Computed values

Q: What does GAM give for Nb3Co2Rh [Cm]?
A: The calculated E_gap is 0.00 eV.